{"compound": "NaCaBiTi3O3F12", "space_group": "Cc", "method": "r2SCANh", "energy of formation [eV per atom]": -3.44}
{"compound": "BiTe2", "space_group": "P-3m1", "method": "rev-vdW-DF2", "energy of formation [eV per atom]": -0.09}
{"compound": "SrGaC3", "space_group": "P6/mmm", "method": "DFT-r2SCAN", "energy of formation [eV per atom]": -0.29}
{"compound": "LiBiTe2", "space_group": "I41/amd", "method": "r2SCAN+rVV10", "energy of formation [eV per atom]": -0.56}
{"compound": "RbVTeO6", "space_group": "Ima2", "method": "r2SCAN+U", "energy of formation [eV per atom]": -1.87}
{"compound": "Ba2LaZnTe2", "space_group": "P-3m1", "method": "DFT-r2SCAN", "energy of formation [eV per atom]": -1.28}
{"compound": "CaZr2N3", "space_group": "P-3m1", "method": "DFT-r2SCAN", "energy of formation [eV per atom]": -1.84}
{"compound": "Hf2ZrB2C2", "space_group": "R-3m", "method": "DFT-r2SCAN", "energy of formation [eV per atom]": -1.01}
{"compound": "Mg3Sb2", "space_group": "P-3m1", "method": "r2SCAN+rVV10", "energy of formation [eV per atom]": -0.49, "experiment": "formation enthalpy -68 kcal/mol, or -0.59 eV/atom"}
{"compound": "Al2TiO5", "space_group": "P-1", "system": "spin polarization neglected", "method": "DFT-r2SCAN", "energy of formation [eV per atom]": -3.26, "experiment": "Al2TiO5 (Cmcm): formation enthalpy -2607 kJ/mol (298 K)"}
{"compound": "Ba4Bi2Cd2O10(O2)", "space_group": "P1", "method": "DFT-r2SCAN", "energy of formation [eV per atom]": -1.83}
{"compound": "ReAlSi", "space_group": "Fdd2", "method": "DFT-r2SCAN", "energy of formation [eV per atom]": -0.43}